[r2SCAN+rVV10//rev-vdW-DF2] elementary step H₂* → 2H* on Mo(110) in the presence of 2.9 (CH₃)₃CN* per nm², A = 1.75 nm² (remark: the same calculation in rev-vdW-DF2 missed its lab check on clean surfaces' barriers; the clean surface's cell may differ in width): ΔΔE_TS (covered − clean, each vs. gas phase) = 0.02 eV
[a collision-limit estimate on ωB97M-V//PBE0-D3(BJ)] gas-phase reaction AlBr3(py) → AlBr3 + pyridine, py: pyridine (remark: not checked against measurements): common logarithm of an upper bound on the high-pressure-limit rate constant in s⁻¹ at 200 °C = 0.0, common logarithm of an upper bound on the high-pressure-limit rate constant in s⁻¹ at 300 °C = 3.3, common logarithm of an upper bound on the high-pressure-limit rate constant in s⁻¹ at 400 °C = 5.5